Simulation summary

According to ωB97X-D3(BJ), the transition state of the gas-phase silylation WH2Cp2 + SiHCl3 → WH(SiCl3)Cp2 + H2 (singlet path) has an interatomic distance of the nascent H-H bond of 0.77 angstrom and a Mayer bond order of the forming H-H bond of 0.84.